Computed values

| Compound | Symmetry | Case | Functional | Remark | Result |
|---|---|---|---|---|---|
| Ti4NbN4 | I4/m, no. 87 | - | HSE03 | - | calculated band gap 0.00 eV |
| PdNiGe | P-62m, no. 189 | (10-10) face, 5.4 Å thick film | r2SCAN+rVV10 | doubtful: it includes the strain energy of another functional's geometry | γ_surf 1.90 J/m² |
| TaNbW14 | Cmmm, no. 65 | V_W⁰ (site 3 of 6), 32-atom simulation cell, with respect to the elemental phases | DFT-HSE06 | doubtful: it includes the strain energy of another functional's geometry | energy of formation 4.31 eV |
| LaAg3Sb2 | P-3m1 | neutral La-on-Ag antisite (6-fold site), 36-atom cell | DFT-r2SCAN | doubtful: the moment doesn't fit the electron count, so bands are partly filled on this k-mesh | total spin moment per cell 0.896 μB; maximum spin magnetic moment on a single atom 0.190 μB |